| Crystal | Space group | Method | Energy of formation [eV/atom] |
|---|---|---|---|
| PdGeSi | I4mm, tetragonal | optB88-vdW | 0.10 |